Simulation summary

* V2RhPt3 (Pmm2): r2SCAN meta-GGA K0 251 GPa